Simulation summary

Formula; Space group; Theory; Energy relative to the P4/nmm phase [meV atom⁻¹]
tetragonal WS3; P4/ncc, no. 130; PBE+D3(BJ); -285.9